DFT results

PdAu3 (I4/mmm, #139) by PBEsol with the coupling to phonons → Sommerfeld coefficient 3.48 mJ/(mol K²)
palladium monohydride (P63mc, #186) by PBEsol with the coupling to phonons → Sommerfeld coefficient 1.87 mJ/(mol K²)
Ra3Sr (Pm-3m, #221) by PBEsol with the coupling to phonons → Sommerfeld coefficient 19.92 mJ/(mol K²)
SrRu2B2 (I4/mmm) by PBEsol with the coupling to phonons → Sommerfeld coefficient 7.22 mJ/(mol K²)